Calculated properties

Within HSE06 on r2SCAN geometries, an In atom (bonded to 6 O at 2.13 to 2.29 Å) in amorphous oxide of In and Ga in the atomic ratio 2:1 (quenched, defect-free, sample ID 6) (remark: such values missed their lab check, which had only other elements; a learned potential made the glass) is found to have a quadrupole coupling C_Q of ¹¹⁵In of -100 MHz.
Within DFT (r2SCAN), an In atom (bonded to 5 O; 2.83 Å from the defect) at interstitial H (charge +1; as a hydroxyl; nearest metals Zn at 2.4 Å, In at 2.6 Å, Zn at 2.7 Å, In at 2.7 Å and In at 2.8 Å) in amorphous oxide of In and Zn in the atomic ratio 5:1 (remark: such values missed their lab check, which had only other elements; a learned potential made the glass) is found to have a quadrupole coupling C_Q of ¹¹⁵In of 299 MHz and a field-gradient asymmetry η of 0.45.
Within DFT (r2SCAN), an In atom (bonded to 5 O; 3.85 Å from the defect) at an O vacancy holding one H (charge -1; as H on metal; the missing O was bonded to 4 In; nearest metals In at 1.7 Å, In at 2.3 Å, In at 2.4 Å, In at 2.7 Å and In at 3.2 Å) in amorphous oxide of In and Ga in the atomic ratio 3:1 (remark: such values missed their lab check, which had only other elements; a learned potential made the glass; it may ionize in a larger cell; metals trap two of the electrons, and in HSE06 such forms are almost never as stable as charge +1) is found to have a quadrupole coupling C_Q of ¹¹⁵In of 347 MHz and a field-gradient asymmetry η of 0.15.